First-principles data

Al(CH3)2Cl adsorbed on Al/Ir-terminated IrAl(110) precovered with 15.6 Ir per nm² (1.02 nm² cell) was studied in rev-vdW-DF2 (remark: a bond is so stretched that an adsorbate may be little more than its pieces; an adsorbed state may be short-lived; it may split as it lands), where its minimum adsorbate–surface Al–Ir distance equals 2.44 Å, its minimum adsorbate–surface C–Ir distance equals 2.12 Å, its minimum adsorbate–surface H–Ir distance equals 1.93 Å, its minimum adsorbate–surface Cl–Ir distance equals 2.48 Å, its adsorbate C–H bond length equals 1.16 Å and its adsorbate Al–C bond length equals 1.95 Å.